{"formula": "titanium(III) nitride", "sg": "Fm-3m", "case": "one He atom captured by the N monovacancy, He neighbors: 3 Ti + 3 N, incl. vacancy formation energy, μ(He) from He(g), μ(N) from elemental N", "xc": "r²SCAN+rVV10 on rescaled r²SCAN geometries", "remark": "not checked against measurements", "E_sol (no ZPE) [eV]": 6.73, "ZPE-corrected solution energy (ZPE from r2SCAN) [eV]": 6.82}
{"formula": "borophosphosilicate glass with three B and two P to 14 Si (modelled as Si28B6P4O75)", "case": "one CH4 molecule, at one cell's lowest site, centred 2.97 Å from the nearest atom of the undisturbed glass, closest contact H to O 2.52 Å", "xc": "PBE0-D3(BJ) on r²SCAN+rVV10 geometries", "remark": "not checked against measurements; the glass is a bond-switching model", "gas insertion energy E_ins (w.r.t. the free gas, negative for binding) [eV]": -0.26}
{"formula": "W atom inserted into amorphous Cu50Ta50", "case": "relaxed from the largest voids, site-averaged", "xc": "r2SCAN", "remark": "not checked against measurements; a learned potential made the glass", "solution energy relative to bulk W [eV]": 1.26, "solution energy at the saddle point of the lowest-barrier hop, relative to bulk W [eV]": 2.60}
{"formula": "cobalt disilicide", "sg": "Fm-3m", "case": "Ni at the Co position (Ni_{Co})", "xc": "RPBE on r²SCAN geometries", "remark": "not checked against measurements", "defect formation energy of dissolved Ni, chemical potentials fixed by bulk Ni and bulk Co [eV]": -0.04}
{"formula": "densified amorphous SiO2 network", "case": "one Ar atom, lowest-energy site in one cell, centered 2.77 Å from the nearest atom of the pristine glass, shortest contact Ar–O 2.89 Å", "xc": "r²SCAN+rVV10", "remark": "not checked against measurements; the glass is a bond-switching model", "gas insertion energy E_ins (w.r.t. the free gas, negative for binding) [eV]": 0.03, "zero-point correction to the dissolution energy [eV]": 0.02}
{"formula": "elemental rhodium", "sg": "Fm-3m", "case": "substitutional Hf dopant (Hf_{Rh})", "xc": "r2SCAN", "remark": "not checked against measurements", "solution energy of Hf relative to bulk Hf [eV]": -2.61}
{"formula": "Zn atom inserted into amorphous AlN", "case": "defect charge +1, E_F at mid-gap, mean over cells (lowest-energy site in each)", "xc": "r²SCAN+rVV10 on r²SCAN geometries", "remark": "not checked against measurements; a learned potential made the glass", "solution energy relative to bulk Zn [eV]": 1.57, "dissolution energy with respect to a free Zn atom [eV]": -0.11}
{"formula": "a-HfSiO4", "case": "one He atom, lowest-energy site in one cell, centered 2.76 Å from the nearest atom of the pristine glass, shortest contact He–O 2.76 Å", "xc": "PBE0-D3(BJ) on r²SCAN+rVV10 geometries", "remark": "not checked against measurements; a learned potential made the glass", "gas insertion energy E_ins (w.r.t. the free gas, negative for binding) [eV]": -0.03}
{"formula": "Si27C18O45H54 model of organosilicate glass (SiCOH) with a methyl-to-silicon ratio of 2:3", "case": "one Cl2 molecule, lowest-energy site in one cell, centered 1.96 Å from the nearest atom of the pristine glass, shortest contact Cl–H 2.74 Å", "xc": "PBE0-D3(BJ) on r²SCAN+rVV10 geometries", "remark": "not checked against measurements; the glass is a bond-switching model; for the intact gas, which may also react with the glass", "gas insertion energy E_ins (w.r.t. the free gas, negative for binding) [eV]": -0.24}
{"formula": "ZrB2", "sg": "P6/mmm", "case": "interstitial Ni", "xc": "r2SCAN", "remark": "not checked against measurements; may not be converged with the cell's size; it pushes an atom of B off its site", "solution energy of Ni relative to bulk Ni [eV]": 5.61}
{"formula": "Cu atom inserted into amorphous Ti38B25N37", "case": "relaxed from the largest voids, site-averaged", "xc": "PBEsol on r²SCAN geometries", "remark": "not checked against measurements; a learned potential made the glass; the glass settled further at some sites", "solution energy relative to bulk Cu [eV]": 0.69}
{"formula": "TiAl3", "sg": "I4/mmm", "case": "Co on Al's site, the lowest of the inequivalent sites", "xc": "optB86b-vdW on r²SCAN geometries", "remark": "not checked against measurements", "defect formation energy of dissolved Co, chemical potentials fixed by bulk Co and bulk Al [eV]": 0.88}
{"formula": "Mo atom inserted into amorphous Ti38B25N37", "case": "relaxed from the largest voids, site-averaged", "xc": "PBEsol on r²SCAN geometries", "remark": "not checked against measurements; a learned potential made the glass; the glass settled further at some sites", "solution energy relative to bulk Mo [eV]": -0.14}
{"formula": "Cu", "sg": "Fm-3m", "case": "Si on Cu's site", "xc": "optB86b-vdW on r²SCAN geometries", "remark": "not checked against measurements", "solution energy of Si relative to bulk Si [eV]": -0.18}
{"formula": "copper dialuminide", "sg": "I4/mcm", "case": "one C atom captured by the Cu monovacancy, 5-fold Al-coordinated C, relative to the defect-free host, chemical potentials of diamond and pure Cu", "xc": "r2SCAN", "remark": "not checked against measurements", "E_sol (no ZPE) [eV]": 1.87}
{"formula": "a-C:H (36 at.% H, C96H54)", "case": "one H2 molecule, energetically preferred site in one glass model, centered 2.41 Å from the nearest atom of the unperturbed network, closest approach H–H at 2.23 Å", "xc": "rev-vdW-DF2 on r²SCAN+rVV10 geometries", "remark": "not checked against measurements; the glass is a bond-switching model", "gas insertion energy E_ins (w.r.t. the free gas, negative for binding) [eV]": -0.10}
{"formula": "a-SiN:H with 20 at.% H (Si44N62H26 model)", "case": "one H2O molecule, lowest-energy site in one cell, centered 2.05 Å from the nearest atom of the pristine glass, shortest contact H–N 1.86 Å", "xc": "PBE0-D3(BJ) on r²SCAN+rVV10 geometries", "remark": "not checked against measurements; the glass is a bond-switching model; for the intact gas, which may also react with the glass", "gas insertion energy E_ins (w.r.t. the free gas, negative for binding) [eV]": -0.77}
{"formula": "hydrogenated amorphous SiCN with 21 atomic percent hydrogen (simulated as Si46N32C26H28)", "case": "one NH3 molecule, lowest-energy site in one cell, centered 0.46 Å from the nearest atom of the pristine glass, shortest contact H–N 1.43 Å", "xc": "r²SCAN+rVV10", "remark": "not checked against measurements; the glass is a bond-switching model; bonds of the glass change; for the intact gas, which may also react with the glass; counted from a lower form of the glass", "gas insertion energy E_ins (w.r.t. the free gas, negative for binding) [eV]": -0.88, "zero-point correction to the dissolution energy [eV]": 0.10}
{"formula": "non-crystalline sp² BN", "case": "one Cl2 molecule, lowest-energy site in one cell, centered 2.63 Å from the nearest atom of the pristine glass, shortest contact Cl–N 2.25 Å", "xc": "PBE0-D3(BJ) on r²SCAN+rVV10 geometries", "remark": "not checked against measurements; the glass is a bond-switching model; for the intact gas, which may also react with the glass", "gas insertion energy E_ins (w.r.t. the free gas, negative for binding) [eV]": 0.28}
{"formula": "molybdenum", "sg": "Im-3m", "case": "Cl interstitial (Cl_{i}), minimum-energy position, for HCl decomposing to dissolved Cl and free H2", "xc": "r²SCAN+rVV10 on rescaled r²SCAN geometries", "remark": "not checked against measurements", "E_sol (no ZPE) [eV]": 7.05, "ZPE-corrected solution energy (ZPE from r2SCAN) [eV]": 7.08}
{"formula": "nickel monosilicide", "sg": "Pnma", "case": "Al at the Ni position (Al_{Ni}), chemical potentials bounded by the elemental phases or spontaneous vacancy formation, competing compounds not considered", "xc": "RPBE on r²SCAN geometries", "remark": "not checked against measurements", "Al impurity formation energy in the Ni-rich limit, referenced to bulk Al [eV]": 2.08, "Al impurity formation energy in the Si-rich limit, referenced to bulk Al [eV]": 1.16}
{"formula": "added In atom in a-SiCN:H (H content 39 at.%)", "case": "defect charge +3, E_F at mid-gap, mean over cells (lowest-energy site in each)", "xc": "r²SCAN+rVV10 on r²SCAN geometries", "remark": "not checked against measurements; the glass is a bond-switching model", "solution energy relative to bulk In [eV]": 6.43, "dissolution energy with respect to a free In atom [eV]": 3.79}
{"formula": "an extra Sn atom in amorphous Si3N4", "case": "charge +4, Fermi level at mid-gap, mean over cells' lowest sites", "xc": "HSE06 on r²SCAN geometries", "remark": "not checked against measurements; a learned potential made the glass; charge or spin leaves the guest in some cells; an electronic state is unsure; the guest binds to a flaw of the glass in some cells; this method may prefer other sites", "dissolution energy with respect to a free Sn atom [eV]": 3.25}
{"formula": "AuAl2", "sg": "Fm-3m", "case": "C trapped at a vacancy of Au, C next to 6 Al, including the vacancy's formation, C taken from CH4 with release of H2, removed Au referred to the pure element", "xc": "PBEsol on rescaled r²SCAN geometries", "remark": "not checked against measurements", "E_sol (no ZPE) [eV]": 4.98, "ZPE-corrected solution energy (ZPE from r2SCAN) [eV]": 4.37}